DFT results

We ran vdW-DF-cx on BN (R3m) and found that its formation enthalpy is -1.35 eV per atom. When BN (hexagonal, P63/mmc) is measured, the formation enthalpy is -254.4 kJ/mol (298 K).
When monoclinic Ag5Au3Hg4P8 (P2/m, no. 10) is calculated with r2SCAN+rVV10, the magnetization M is 0.00 μ_B/atom.
When Ni4GaGe (Pmn21) is calculated with r²SCAN, the atomic volume is 11.4 Å³/atom.
We ran r²SCAN on hexagonal Re3N (P-6m2, no. 187) and found that its theoretical density is 19.46 g/cm3, its E_coh is 6.96 eV per atom and its N(E_F) is 0.418 per eV per atom.
When KAu (Fm-3m) is calculated with rev-vdW-DF2, the atomic volume is 37.1 Å³/atom.
When ThIr4B4 (P42/n) is calculated with r²SCAN, the atomic volume is 13.1 Å³/atom.
We ran r2SCAN+rVV10 on trigonal MgTiO (P3m1, no. 156) and found that its formation enthalpy is -1.90 eV per atom.
We ran PBE on cubic CsTlPo (P-43m, no. 215) and found that its atomic volume is 49.8 Å³/atom.
When tetragonal Ba2FeTiO6 (I4/mmm, no. 139) is calculated with PBE, the atomic volume is 13.1 Å³/atom.
When rhombohedral KSb5O12 (R3m, no. 160) is calculated with r²SCAN, the formation enthalpy is -1.53 eV per atom.
We ran PBE on orthorhombic Fe2CoSn3 (Cmmm, no. 65) and found that its magnetization M is 0.00 μ_B/atom.
When ZnNi4GeO8 (F-43m) is calculated with r2SCAN+U, the atomic volume is 10.0 Å³/atom.